Crystal & Space group & System & Theory & Remark & Result \\
\hline
amorphous In-Ga-Zn oxide (In:Ga:Zn = 3:1:2) & - & O atom (bonded to 2 In and 2 Ga; 3.38 Å from the defect) at an O vacancy (charge 0; the missing O was bonded to 1 In, 1 Ga and 2 Zn; nearest metals In at 1.4 Å, Zn at 1.8 Å, Zn at 2.6 Å, Ga at 3.0 Å and Ga at 3.6 Å) & r2SCAN & such values missed their lab check; a learned potential made the glass & nuclear quadrupole coupling constant C_Q of ¹⁷O -3.90 MHz; EFG asymmetry parameter η 0.74 \\
cubic Au-Al compound AuAl$_{2}$ & Fm$\bar{3}$m & N$_\text{i}$ diffusion, N$_{2}$ atmosphere at 1 bar, treated as a dilute solid solution with no compound precipitation & r2SCAN + harmonic transition-state theory & not checked against measurements & log₁₀ of the permeability Φ (atoms m⁻¹ s⁻¹) at 100 °C -5.4; log₁₀ of the permeability Φ (atoms m⁻¹ s⁻¹) at 400 °C 5.1; log₁₀ of the permeability Φ (atoms m⁻¹ s⁻¹) at 800 °C 10.1 \\
gas-phase dissociative electron attachment e⁻ + InEt2Cl → InEt2⁻ + Cl & - & - & CCSD(T)//ωB97X-D3(BJ) & not checked against measurements & E$_{th}$ (thermochemical, 0 K) 3.00 eV \\
atomic F adsorbed on AlN(0001), with OH on three in four of the top Al atoms and H2O on the rest & - & coverage 1.00 per nm² & r2SCAN+rVV10 & the slab has an unscreened polarization field; the surface is metastable, as it has a lower form; a bond of the surface opens & E$_{def}$(surface) 4.44 eV; E$_{int}$ between the deformed adsorbate and surface -6.61 eV; dispersion component of the adsorption energy from the nonlocal correlation functional -0.10 eV; ZPE change on adsorption 0.06 eV; maximum adsorbate vibrational wavenumber (harmonic approximation) 672 cm⁻¹ \\
(0001) surface of β-Si$_{3}$N$_{4}$ with 6.0 OH and 6.0 NH groups per square nanometre & - & reaction N-H* + Mo(C6H6)2 → N-Mo(C6H6)(C6H6·H)*, 1.50 nm² slab cell, gas phase at 10 Pa & transition-state theory on r2SCAN+rVV10 & this method missed its lab check on sticking probabilities; a higher saddle may lie on the way; a lower path may exist; a structure isn't fully relaxed; from a constrained structure, not a true saddle; its electronic state is in doubt; the path runs on past a lower product; the path was followed in a higher electronic state; the product can fall back, so it assumes a further step that takes 1 s; the saddle may be that of another motion; the slab has a lower form; with estimated vibrations & common logarithm of the net per-site reaction rate in s⁻¹ at 150 °C, competition from other reactions ignored -34.6; common logarithm of the net per-site reaction rate in s⁻¹ at 250 °C, competition from other reactions ignored -30.6; common logarithm of the net per-site reaction rate in s⁻¹ at 350 °C, competition from other reactions ignored -27.9; common logarithm of the net per-site reaction rate in s⁻¹ at 450 °C, competition from other reactions ignored -25.9 \\
4H-SiC & - & H$_\text{i}$-V$_\text{Si}$ associate, 4H polytype, charge -3, Cs symmetry, local vibrational mode: the 2nd highest of 3 found about its light atoms, a bend or wag of H across its bond to C & r2SCAN & further local modes may be missing & fractional contribution of the defect's hydrogen atom to the kinetic energy of the mode 0.66; fraction of the mode's kinetic energy on a C atom 1.10 Å from the defect's H atom 0.22; angle between the c axis and the displacement of the defect H atom 21 deg \\
Ca2Rh5B4 & Fmmm & r2SCAN structure, axes a < b < c & LAK & - & average Fermi velocity 4.59 ×10⁵ m/s \\
CHCOH* → CCOH* + H* on Ru(10$\bar{1}$1) & - & - & rev-vdW-DF2 & - & TS C···H distance (bond cleavage) 1.52 Å; imaginary frequency of the transition state (magnitude, rigid slab) 846 cm⁻¹; net atomic Bader charges summed over the adsorbate in the transition state -0.60 e; zero-point energy correction to the forward activation energy -0.14 eV \\
wurtzite GaN & - & B$_\text{N}$ center & r2SCAN with HSE06 band edges & the host's gap may be too narrow & E(0/-) - E$_{VBM}$ 1.79 eV; E$_{CBM}$ - E(0/-) 1.42 eV; E(-/2-) - E$_{VBM}$ 2.50 eV; E$_{CBM}$ - E(-/2-) 0.72 eV \\
gaseous 2,4-dimethyl-1,3-pentadiene (Hdmpd) & - & C atom (bonded to 3 H and C; the higher in binding energy of 2 such), isolated molecule & r2SCAN ΔSCF on r2SCAN+rVV10 geometries & - & C 1s photoelectron peak position on a vacuum-referenced binding-energy scale calibrated with one experimental line 290.47 eV; C 1s chemical shift referenced to the carbon atom bonded to 4 H in the free CH$_{4}$ molecule -0.37 eV; C 1s binding-energy shift excluding final-state relaxation, relative to C coordinated to 4 H in gaseous CH$_{4}$ 0.35 eV; screening term in ΔE$_{B}$(C 1s) relative to C bound to 4 H in CH$_{4}$(g) -0.72 eV \\
AlEt3 adsorbed on Si(111), with one CH3 on each top Si atom & - & not dissociated, surface concentration 0.87E14 cm-2 & r2SCAN+rVV10 & - & shortest nonbonded Al···C distance between adsorbate Al and surface C 3.12 Å \\
the gas-phase dissociative ionization e⁻ + MoCp(CO)2(NO) → Mo(CO)2(NO)⁺ + Cp + 2 e⁻ & - & - & B2GP-PLYP-D3(BJ)//ωB97X-D3(BJ) & not checked against measurements & E$_{th}$ (thermochemical, 0 K) 12.08 eV \\
reaction of SiCl$_{3}$-Cl with aqueous H$_{3}$O⁺ that breaks the Si-Cl bond by acid hydrolysis & - & extra explicit waters: 3, etchant: 1 M, mechanism: associative & ωB97M-V/C-PCM//B3LYP-D4 & this method missed its lab check; the change with temperature is unreliable; probably too high, as the hydronium must stay beside the bond & log10 of the Eyring rate constant per bond (s⁻¹) at 80 °C and 1 M etchant -3.9; log10 of the Eyring rate constant per bond (s⁻¹) at 160 °C and 1 M etchant -2.7 \\
the gas-phase reaction SiH2Cl2 + HF → SiHFCl2 + H2 & - & - & ωB97M-V//PBE0-D3(BJ) & not checked against measurements; the barrier from the reactants' complex may be much higher & single-step enthalpy barrier at 298 K from separated reactants 122.5 kJ mol⁻¹; ΔG^‡ at 298 K, 1 bar for one step, referenced to isolated reactants 161 kJ mol⁻¹; ΔG^‡ at 500 K, 1 bar for one step, referenced to isolated reactants 188 kJ mol⁻¹; ΔG^‡ at 700 K, 1 bar for one step, referenced to isolated reactants 216 kJ mol⁻¹ \\
single Ru adatom on a 1-ML pseudomorphic Ag overlayer on W(110) & - & - & transition-state theory on PBEsol with r2SCAN+rVV10's prefactor & not checked against measurements; the clean slab's structure differs between functionals; the added element's arrangement is assumed & single-path hopping rate in the most favourable direction at 25 °C 880000 s⁻¹; single-path hopping rate in the most favourable direction at 100 °C 1.7e+07 s⁻¹; single-path hopping rate in the most favourable direction at 250 °C 5e+08 s⁻¹; single-path hopping rate in the most favourable direction at 400 °C 3.2e+09 s⁻¹ \\
(11$\bar{2}$0) facet of α-AlF$_{3}$ & - & reaction Al* + 3 F* + Al(CH3)3(g) → Al vacancy + AlF2(CH3)(g) + AlF(CH3)2(g) at a top Al atom (originally bonded to 5 F), A = 1.39 nm² per surface cell & ωB97M-V//r2SCAN+rVV10 & r2SCAN+rVV10 missed its lab check on which materials etch & overall reaction energy per atom removed 3.63 eV \\
bare (101)-oriented anatase TiO$_{2}$ substrate & - & ordered monolayer of the carboxylic acid C11H5F17O2 (R-COOH → RCOO* + H*, R = 1H,1H,2H,2H-perfluorodecyl, H* on a surface anion), surface density 2.07 molecules per nm², 2 in each cell & rev-vdW-DF2 & not checked against measurements & per-molecule reaction energy ΔE$_{r}$ (from the uncoated surface and gaseous reactant, ΔE$_{r}$ < 0 favorable) -1.96 eV; ΔE$_{rxn}$ per unit area (vs uncoated surface + gas, negative if exothermic) -4.1 eV/nm² \\
gas-phase reaction ScCl2(NEt2) → ScCl2 + NEt2 & - & - & r2SCAN-D4//PBE0-D3(BJ) & not checked against measurements & bond dissociation enthalpy, ΔH_298 357.7 kJ mol⁻¹ \\
the gas-phase reaction WO2Cl2 → WO2Cl + Cl & - & - & a collision-limit estimate on CCSD(T)//PBE0-D3(BJ) with Lindemann falloff & not checked against measurements & log10 of the upper limit to the rate constant in s⁻¹ at 300 °C in 100 Pa of N$_{2}$ -23.5 \\
aqueous cleavage of the Sn-O bond of Sn(OH)3-OSi(OH)3 (a cluster model of a silicate of Sn) by acid hydrolysis with H3O⁺ & - & hydrolysis reaction, 3 additional explicit waters, etchant concentration 1 mol/L & ωB97M-V/SMD//B3LYP-D4 & this method missed its lab check; includes the metal's uptake of water; the metal may hold too few waters; forms with a further bridge, which can be much lower, were left out & complexation free energy at 25 °C (reactant complex minus separated reactants) -42.9 kJ mol⁻¹; Gibbs energy of activation Δ‡G from separated reactants (tin–oxygen bond cleavage, T = 25 °C) 2.2 kJ mol⁻¹; ΔG of the product complex vs. separated reactants (25 °C) -8.3 kJ mol⁻¹ \\
Ca + Te system (two neutral atoms in free space) & - & collision: head-on, energy: CM frame, electronic state: lowest found & scalar-relativistic PBE0 & not checked against measurements & r$_{min}$(E = 1000 eV) 0.606 Å; r$_{min}$(E = 3000 eV) 0.4146 Å \\
gaseous SeH(vinyl)⁺ & - & doublet, cation of: hydrido(vinyl)selenium & ωB97X-D3(BJ) & - & distance between the central Se atom and a coordinating H atom 1.471 Å; distance between the central Se atom and a coordinating C atom 1.825 Å; C–Se–H valence angle 96 deg \\
a 6-atom Pt cluster on bare TiN(100) & - & unreacted with the surface & r2SCAN+rVV10 & this method missed its lab check; a larger cell may hold a lower, longer shape & energy of the heaped or upright form less the flat-lying form 0.19 eV \\
Si-F cleavage by NH$_{3}$(aq) in Si(OH)$_{3}$-F & - & extra explicit waters: 3, etchant: 1 M, mechanism: associative & ωB97M-V/SMD//B3LYP-D4 & this method missed its lab check & E$_{elec}$(RC) rel. to isolated reactants -57.2 kJ mol⁻¹; ΔE$_{elec}$ of TS1 (Si-N formation) vs. separated reactants -32.5 kJ mol⁻¹; electronic energy of INT (adduct) relative to infinitely separated reactants -63.0 kJ mol⁻¹; electronic energy of TS2 (Si-F bond cleavage) relative to the separated reactants -5.0 kJ mol⁻¹; ΔE$_{elec}$ of the product complex vs. separated reactants -9.4 kJ mol⁻¹ \\